r2SCAN run on SnK6F12 (space group R-3) finished: bulk resistivity times mean free path along the axis where the product is largest = 225 ×10⁻¹⁶ Ω m², current spin polarisation P = -100 %
r2SCAN run on pyrochlore cadmium pyroantimonate finished: average electron effective mass = 0.23 m_e